[r²SCAN with HSE06 band edges] NaSi (C2/c, #15), Al replacing Si, 8f site at (0.1, 0.46, 0.86), most favorable growth conditions for the defect (remark: further charges may be stable): formation energy with Fermi level at valence band top (charge +1) = 1.06 eV, formation energy with Fermi level at valence band top (charge 0) = 1.13 eV, formation energy with Fermi level at valence band top (charge -1) = 1.86 eV
[HSE06] GeBr2F10 (P2_1/c, #14), (010) slab, top layer F, then F and Br, from the bulk band edges: ionization energy = 9.4 eV
[r2SCAN] Ba3Nb1.5As0.5O8 (R-3m, #166), substitutionally disordered alloy: volume = 17 Å³ per atom
[r²SCAN with HSE06 band edges] Li6NBr3 (Ibca, #73), Br vacancy, crystallographic site 8d, x/a = 0.25, y/b = 0.23, z/c = 0: unpaired electrons (charge +1) = 0.00, unpaired electrons (charge 0) = 1, unpaired electrons (charge -1) = 0.00
[r²SCAN+U] mikasaite (Fe2S3O12): magnetic moment = 0.0 μB per atom
[r²SCAN with HSE06 band edges] SrTiSiO5 (C2/c), Al on Si's site, in the growth that favours it most: formation energy with Fermi level in mid gap = 0.68 eV
[r²SCAN with HSE06 band edges] anti-bixbyite Mg3As2, Li replacing Mg (remark: further charges may be stable): zero phonon line (electron capture at charge 0) = 1.82 eV
[HSE06] yttrium aluminium monoclinic (Al2Y4O9), N replacing O, reduced coordinates (0.43, 0.24, 0.62), position 4e: transition level above valence band (+3/+2) = 1.22 eV, transition level below conduction band (+3/+2) = 4.82 eV, transition level above valence band (0/-1) = 2.32 eV, transition level below conduction band (0/-1) = 3.72 eV